triclinic RuAsSe (space group P-1) / r2SCAN+rVV10 / net spin moment: 0.0 μB/atom
Ir2B (space group P63/mmc) / r2SCAN / calculated electronic band gap: 0.0 eV
spinel tin(IV) nitride (space group Fd-3m) / r2SCAN / ρ_calc: 7.42 g/cm³ / energy relative to competing phases: 89 meV atom⁻¹ / cohesive energy: 4.05 eV per atom [experiment: density = 7.42 g/cm³ (γ, spinel)]
rhombohedral Lu3GeB2AsO12 (space group R3), temperature: 300 / Boltzmann equation in PET-MAD, on a structure that the potential relaxed and DFT didn't / fractional contribution of the wave-like channel to κ_ph at T = 300 K from the BTE using a machine-learning potential (MLP): 4.79 % / MLIP-BTE ratio of four-phonon to total scattering for heat-conducting modes at T = 300 K: 5.0 % / thermal-conductivity-weighted median phonon mean free path at 300 K from the BTE with a machine-learning interatomic potential: 39.2 nm / BTE-calculated a-axis lattice thermal conductivity κ_L at T = 300 K using a machine learning potential (MLP): 7.51 W m-1 K-1 / MLIP-based phonon thermal conductivity in the b direction at 300 K from Boltzmann transport theory: 7.51 W m-1 K-1 / phonon thermal conductivity along the c axis at 300 K from the BTE with an ML potential: 5.49 W m-1 K-1
monoclinic barium diselenide (BaSe2) (space group C2/c) / HSE06 / calculated direct gap E_g^dir: 1.67 eV
orthorhombic TiSnO4 (space group Pnc2), (001) face / r2SCAN (remark: may be polar) / surface energy: 1.5 J/m^2
Cu3GeSe4 (space group I-42m), (213) surface / r2SCAN / surface energy: 0.5 J/m^2
orthorhombic ThHfSnO6 (space group Pna21) / r2SCAN / volume per atom: 13 Å3/atom
monoclinic InPb3Bi (space group Cm), (11-2) face / r2SCAN+rVV10 / surface energy: 0.5 J/m^2
monoclinic Zn16SnP12 (space group C2/c) / r2SCAN / net spin moment: 0.0 μB/atom
YZnGa2 (space group Cmcm) / r2SCAN / shear modulus: 53 GPa / E: 131 GPa
hexagonal Mg3TeSe2 (space group P63/mmc) / HSE06 / calculated electronic band gap: 1.6 eV
orthorhombic zinc germanium nitride, (110) face / r2SCAN+rVV10 (remark: may be polar) / surface energy: 2.2 J/m^2
orthorhombic RaSr2PbTe4 (space group Cmmm) / r2SCAN+rVV10 / volume per atom: 39 Å3/atom
rhombohedral LiY3ZnAs4 (space group R3m) / r2SCAN+rVV10 / shear modulus: 54 GPa / E: 132 GPa
orthorhombic WSCl2 (space group Cmcm) / r2SCAN+U+rVV10 / enthalpy of formation: -0.6 eV per atom
orthorhombic PaTcGe (space group Pnma) / r2SCAN, from the Fermi surface / mean intraband plasma frequency: 1.69 eV
LiThSb2 (space group P4/nmm), (112) surface / r2SCAN+rVV10 / WF: 3.7 eV
Pb2Hf7O16 (space group R-3) / r2SCAN / high-frequency dielectric constant: 4.89 / lowest optical phonon frequency at Γ: 51 cm^-1 / top of the phonon spectrum at Γ with the LO–TO correction applied: 778 cm^-1 / average polar-mode frequency ⟨ω⟩: 96 cm^-1
TiCoRuAl (space group F-43m), (111) surface, no spin / PBEsol / surface energy: 3.2 J/m^2
orthorhombic SnGeB6 (space group Imma) / r2SCAN with the gap of HSE06, with independent particles / n_max at 1550 nm: 3.67
monoclinic Cs6TlGaSb4 (space group P21/m) / r2SCAN / shear modulus: 4 GPa / E: 11 GPa
tetragonal vanadium dioxide (VO2) (space group P42nm), (110) face / r2SCAN / surface energy: 0.4 J/m^2
vanadium aluminum carbide MAX phase, spin-orbit: if heavy / r2SCAN / minimum over directions of the phonon-limited resistivity ρ at 300 K (r2SCAN, with SOC correction if any): 13.73 μΩ cm / resistivity anisotropy ρ_max/ρ_min (r2SCAN, with any spin-orbit correction): 4.52 / Ziman resistivity ρ_e-ph at T = 77 K: 1.08 μΩ cm / temperature coefficient of the phonon-limited resistivity at 300 K (r2SCAN, with any spin-orbit correction): 0.458 % per K / Drude relaxation time at 300 K (r2SCAN, with any spin-orbit correction): 15.6 fs / unscreened plasma frequency (r2SCAN, spin-orbit corrected where applicable): 4.11 eV
monoclinic Ag2PtO3 (space group Cm), temperature: 900, bands: hse06, carriers: electrons, doping: 19 / strained cells' levels (r2SCAN, without spin-orbit coupling) / deformation potential Ξ of the conduction band: 4.3 eV
Mn2Fe3Pd3 (space group P-4m2), start: PBEsol / G₀W₀@PBEsol / G0W0/PBEsol hot-electron lifetime at 2 eV: 2.3 fs / electron IMFP at 2 eV from PBEsol-based G0W0: 0.6 nm / τ_h at 2 eV (G₀W₀, PBEsol starting point): 3.2 fs / hole λ_inel (2 eV, G₀W₀ on PBEsol): 0.6 nm / electron IMFP at 5 eV from PBEsol-based G0W0: 0.9 nm / PBEsol-based G₀W₀ electron inelastic mean free path ratio (majority over minority spin) at 2 eV: 50.2
triclinic CoOs2P6 (space group P-1) / r2SCAN / enthalpy of formation: -0.6 eV per atom
cubic pyrochlore calcium pyrotantalate / r2SCAN with the gap of HSE06, with independent particles / film k at 532 nm: 0.00 / real part of the film's complex refractive index at 532 nm: 2.09
monoclinic lutetium oxysulfate (Lu2O2(SO4)) (space group C2/c), (101) face / r2SCAN / surface energy: 0.8 J/m^2
Na4Au2O (space group P4/nmm) / r2SCAN / ρ_calc: 6.95 g/cm³ / energy relative to competing phases: 86 meV atom⁻¹ / cohesive energy: 2.70 eV per atom / DOS at the Fermi level: 0.14 per eV per atom
tetragonal MgHg2 (space group I4/mmm), (110) face / r2SCAN / WF: 4.0 eV
rhombohedral Pb3Bi4O9 (space group R3), (3-2-12) face / r2SCAN / surface energy: 0.2 J/m^2